Calculated properties

At the rev-vdW-DF2 level, Ru(CH3C(CH2)CH3)Cl3(ads) on RuAl(110) (Al/Ru termination) shows a d_min(Ru–Al), adsorbate Ru to surface Al of 2.31 Å, a shortest ruthenium-ruthenium bond from adsorbate to surface of 3.05 Å, a d_min(C–Ru), adsorbate C to surface Ru of 2.22 Å, a d_min(Cl–Ru), adsorbate Cl to surface Ru of 2.37 Å, a d(Ru–C) in the adsorbate of 2.27 Å and a d(Ru–H) in the adsorbate of 1.92 Å.